Computed values

At the the RPA on a reaction (on r²SCAN's orbitals) level, Rh3Mg3Ge (space group R-3m, no. 166) shows a ΔE_RPA for release of Mg(s) of -0.02 eV per Mg atom.